| compound | case | theory | remark | mean effective coordination number of La | mean bond length of La [Å] | mean Bader charge of La [e] | shortest distance from La to H [Å] | mean change in the bond vectors far from the dopants [Å] |
|---|---|---|---|---|---|---|---|---|
| m-HfO2 (-111) slab in vacuum (P21/c, 6 cation layers) | bare, doped with 1 La for Hf and 1 interstitial H per 44 Å² cell, dopants in the middle layers | r2SCAN+rVV10 | not checked against measurements | 6.7 | 2.358 | 2.14 | 3.83 | 0.03 |